Compound  Symmetry  Theory  Volume [Å³/atom]
GeMgNa2O4  I-4, No. 82  r2SCAN  13.1